gas-phase dissociation Y(OH)(OiPr)2 → Y(OH)(OiPr) + OiPr by PBE0-D3(BJ)//ωB97X-D3(BJ) (remark: not checked against measurements) => bond dissociation energy D_0 4.59 eV
amorphous SiO_x network with stoichiometry x = 1.75 (represented by Si₄₀O₇₀), one N2 molecule, at one cell's bottleneck, in a ring of 8 Si and 8 O atoms, centred 2.34 Å from the nearest atom of the undisturbed glass, closest contact N to O 2.64 Å by r2SCAN+rVV10 (remark: not checked against measurements; the glass is a bond-switching model) => permeation barrier (highest point on the lowest-barrier path through the glass, relative to the free gas) 0.28 eV, migration energy Em (deepest site to the peak of the lowest-barrier path across the glass) 0.59 eV, zero-point vibrational energy correction to the permeation barrier height 0.04 eV
GB diffusion of O in fcc Au, Σ9 (114)[1-10] symmetric tilt boundary by RPBE (remark: the same calculation in r2SCAN missed its lab check) => ΔE_sub of O relative to the most stable O state there 0.14 eV, excess energy of O on an interstitial site over the most favorable O configuration there 0.00 eV
gaseous C2F3, name: trifluorovinyl radical by G0W0@ωB97X-D3(BJ)//ωB97X-D3(BJ) (remark: not checked against measurements) => binding energy of occupied level 7, counted from the highest, with levels of like energy grouped 17.8 eV, binding energy of occupied level 8, counted from the highest, with levels of like energy grouped 18.2 eV, binding energy of occupied level 9, counted from the highest, with levels of like energy grouped 18.9 eV, binding energy of occupied level 10, counted from the highest, with levels of like energy grouped 20.2 eV, binding energy of occupied level 11, counted from the highest, with levels of like energy grouped 20.7 eV, binding energy of occupied level 12, counted from the highest, with levels of like energy grouped 22.1 eV